Q: What does r2SCAN+rVV10 give for a free-standing (011) film of 12 cation layers cut from polar orthorhombic (Pca21) Hf0.5Zr0.5O2 (polar axis c, Hf and Zr in alternate planes, bare) (remark: not checked against measurements; includes the effect of the field from its faces' net charge; it may have no barrier to the lower form; only metastable)?
A: The surface excess energy per unit area relative to the parent crystal, averaged over both sides is 2.273 J/m², the total energy relative to the bulk m-phase (P21/c) is 481.7 meV per cation and the relative energy (vs. this slab's lowest-energy structure found) is 90 meV per cation.

Task: estimate the PBEsol on r2SCAN+rVV10 geometries result for a free-standing (011) film of 3 cation layers cut from antipolar orthorhombic (Pbca) ZrO2 (indexed on a 10.1 × 5.3 × 5.1 Å cell, bare) (remark: not checked against measurements; the film left that phase as it relaxed, and what it became depends on the search).
Answer: surface excess energy per unit area relative to the parent crystal, averaged over both sides 1.226 J/m² and total energy relative to the bulk m-phase (P21/c) 980.9 meV per cation

Task: estimate the PBEsol on r2SCAN+rVV10 geometries result for a substrate-free HfO2 film with a thickness of 8 cation layers, cut parallel to the (101) plane of the polar Pca21 crystal (polarization along c, fluorine substituted for oxygen 2:1 on both surfaces, 3 O replaced per surface per 36 Å² cell) (remark: not checked against measurements; includes the effect of the field from its faces' net charge; it may have no barrier to the lower form; only metastable).
Answer: surface excess energy per unit area, averaged over the top and bottom surfaces and referenced to the crystal and free HF and H2O at 0 K -0.721 J/m² and E − E_ref (ref.: bulk monoclinic P21/c with isolated HF and H2O at 0 K) -144.8 meV per cation

Q: What does one-shot HSE06 on r2SCAN+rVV10 orbitals and geometries give for a substrate-free film of 6 cation layers cut parallel to (0001) from a wurtzite-type AlN crystal (P63mc) (2×2 cell, with 1 × (F⁻ added on the positive face and H⁺ added on the negative face) per 33 Å² cell, faces named by its polarization as cut) (remark: not checked against measurements; the film left that phase as it relaxed, and what it became depends on the search)?
A: The surface excess energy per unit area relative to the parent crystal and gaseous HF at 0 K, averaged over both sides is 1.583 J/m² and the 0 K formation energy E_form relative to wurtzite bulk (P63mc) and HF(g) is 274.4 meV per cation.